Simulation summary

compound, symmetry, case, theory, remark, result
zinc-blende ZnS, -, Ar interstitial defect, DD-RSH-CAM, the carriers may be the host's own; a lower state may be missing; this method missed its lab check, max. stable charge state q 2 e; lower limit of the stable charge states 0.00 e
hafnium(IV) silicate, I41/amd, Ru dopant on a Si site, DD-RSH-CAM, a further charge may be stable; the carriers may be the host's own; a charge may not be stable, max. stable charge state q 3 e
Ga7AlAs8, F-43m, "Ir dopant on a Ga site, an ordered alloy, on the 4a site with 4 As neighbours at a mean 2.46 Å", HSE06, a charge may not be stable, max. stable charge state q 2 e
InAl3P4, P-43m, "Mg on Al's site, an ordered alloy", r2SCAN with HSE06 band edges, a further charge may be stable; this method missed its lab check, max. stable charge state q 0.00 e; lower limit of the stable charge states -1 e
GeAsSe, Pnna, Bi dopant on a Se site, r2SCAN+rVV10 with HSE06 band edges, this method missed its lab check, max. stable charge state q 1 e; lower limit of the stable charge states -1 e
tetragonal germanium(IV) oxide, -, Ca dopant on a Ge site, HSE06, a further charge may be stable, max. stable charge state q 0.00 e; lower limit of the stable charge states -2 e
magnesium aluminium oxide spinel, -, Pd dopant on a Mg site, r2SCAN with HSE06 band edges, a charge may not be stable; the carriers may be the host's own, max. stable charge state q 3 e
tungstia, P21/c, Rh dopant on a W site, HSE06, a further charge may be stable, max. stable charge state q 3 e; lower limit of the stable charge states -3 e